compound; symmetry; theory; formation energy from the elements [eV per atom]
KPt3(CN)7; C2; r²SCAN; 0.1